DFT results

1. O_i defect in amorphous In-Ga-Zn oxide, cation ratio In:Ga:Zn = 4:1:1, site optimized at q = 0 to a peroxide unit, with In neighbors 2.22, 2.30 and 2.30 Å from one O and 2.16 and 2.17 Å from the other: HSE06 (relaxed in HSE06) (remark: a learned potential made the glass; not checked against measurements, and a related check on crystals missed; one site in one model; includes a lasting rearrangement of the glass) U_eff -0.98 eV